Calculated properties

| Crystal | Symmetry | Theory | Result | experiment |
|---|---|---|---|---|
| Na2InPuI6 | R3 | r2SCAN+rVV10 | magnetisation μ0M 0.14 T | - |
| monoclinic Pd2RhY8 | C2/m | DFT-r2SCAN | magnetisation μ0M 0.019 T; degree of spin polarisation at the Fermi energy 1 % | - |
| Sr2Mg2Ni15 | R-3m | DFT-r2SCAN | magnetisation μ0M 0.31 T; degree of spin polarisation at the Fermi energy -67 % | - |
| Ti2CoCu | P4/mmm | DFT-r2SCAN | magnetisation μ0M 0.008 T; degree of spin polarisation at the Fermi energy 34 % | - |
| orthorhombic MnCuRb2Cl5 | Cmc21 | r2SCAN+U+rVV10 | magnetisation μ0M 0.25 T | - |
| monoclinic MoFeSr2O6 | P21/c | r2SCAN+U | magnetisation μ0M 0.38 T | MoFeSr2O6 (tetragonal double perovskite, I4/m): saturation magnetisation 0.339 T (low-temperature limit) |
| BaAcPuO6 | P-31c | DFT-r2SCAN | magnetisation μ0M 0.070 T | - |
| FePa4O10 | I4/m | DFT-r2SCAN | magnetisation μ0M 0.060 T; degree of spin polarisation at the Fermi energy 75 % | - |
| monoclinic VCeCsS4 | P21/m | r2SCAN+rVV10 | magnetisation μ0M 0.12 T | - |
| Nb5O9 | P-1 | DFT-r2SCAN | magnetisation μ0M 0.068 T; degree of spin polarisation at the Fermi energy 68 % | - |
| monoclinic UCdNa2Br8 | P2/m | r2SCAN+U | magnetisation μ0M 0.060 T | - |
| trigonal TiZrSc | P-3m1 | DFT-r2SCAN | magnetisation μ0M 0.12 T; degree of spin polarisation at the Fermi energy -12 % | - |
| trigonal PuPbLiBr6 | P-31c | r2SCAN+U | magnetisation μ0M 0.20 T | - |
| Ce3CCl5 | C2/c | r2SCAN+U | magnetisation μ0M 0.14 T | - |
| monoclinic WK3Rb2O6 | C2/m | DFT-r2SCAN | magnetisation μ0M 0.053 T; degree of spin polarisation at the Fermi energy -100 % | - |
| tetragonal Al2Ni9Fe | P4/mmm | DFT-r2SCAN | magnetisation μ0M 0.64 T; degree of spin polarisation at the Fermi energy -47 % | - |
| EuBrCl | Pnma | r2SCAN+rVV10 | magnetisation μ0M 1.04 T | - |
| VFeCoNi | Pmmm | DFT-r2SCAN | magnetisation μ0M 0.48 T; degree of spin polarisation at the Fermi energy -89 % | - |
| cubic PdAgK2F6 | Fm-3m | DFT-r2SCAN | magnetisation μ0M 0.073 T; degree of spin polarisation at the Fermi energy 100 % | - |
| monoclinic NpAcCs2Se4 | P2/m | r2SCAN+rVV10 | magnetisation μ0M 0.16 T | - |
| tetragonal Bi5SnLa8 | I-4 | r2SCAN+rVV10 | magnetisation μ0M 0.11 T; degree of spin polarisation at the Fermi energy 41 % | - |
| rhombohedral BeZn3Rb2F12 | R-3m | DFT-r2SCAN | magnetisation μ0M 0.095 T; degree of spin polarisation at the Fermi energy -100 % | - |
| K2Co(SO4)2·6H2O Tutton's salt | - | r2SCAN+U | magnetisation μ0M 0.11 T | - |
| monoclinic Pt3Co7 | C2/m | DFT-r2SCAN | magnetisation μ0M 1.41 T; degree of spin polarisation at the Fermi energy -65 % | - |